crystal	symmetry	method	remark	ΔE_f [eV atom⁻¹]
Sn2Pb5Si	P3m1	DFT-PBE	-	0.29
ZrNb3WC5	R3m, rhombohedral	DFT-PBEsol	-	-0.55
KHgAs	P6_3/mmc, hexagonal	DFT (LDA)	-	-0.54
ordered Ta0.75Nb0.25C	Pm-3m, cubic	DFT-PBEsol	-	-0.66
WAlB3	Cm, monoclinic	DFT-PBEsol	-	-0.01
PtNiGeSi	Pm, monoclinic	DFT-r2SCAN	doubtful: it includes the strain energy of another functional's geometry	-0.46
Pb2FeTaO6	Pmm2	DFT-PBE	not the ground state	-1.77
W2S3Te	P3m1	vdW-DF-cx	doubtful: it includes the strain energy of another functional's geometry	-0.73